When orthorhombic Sr3MgGeN4 (space group No. 52) (calculated at 300 K) is calculated with r²SCAN, the lattice thermal conductivity is 3.7 W/(m K), the isotopically pure lattice thermal conductivity is 3.8 W/(m K), the lattice thermal conductivity in 100 nm grains is 2.6 W/(m K), the lattice thermal diffusivity is 1.8 mm²/s, the isochoric heat capacity is 2.06 MJ/(m³ K) and the heat capacity weighted anharmonic linewidth percent of frequency is 1.9.
When the Mo 3d core level of ZrMo2O8 (space group C2/m) (reference: molybdenum, in space group 229) is calculated with r²SCAN, the binding energy from the valence band top is 229.65 eV, the binding energy shift is 1.75 eV, the initial state part of the shift is -0.16 eV and the screening part of the shift is 1.90 eV.
We ran r2SCAN+rVV10 on monoclinic Ba2CaIn2P4 (space group No. 12) (calculated at 300 K) and found that its median speed (heat carriers along the worst direction) is 1.5 km/s and its median lifetime (heat carriers along the worst direction) is 15 ps.
We ran r²SCAN on BaMg2V2O8 (space group R-3) and found that its vibrational free energy (50 K) is 73 meV/atom, its vibrational free energy (100 K) is 71 meV/atom, its vibrational free energy (200 K) is 63 meV/atom, its vibrational free energy (298 K) is 47 meV/atom, its vibrational free energy (600 K) is -37 meV/atom and its vibrational free energy (1000 K) is -202 meV/atom.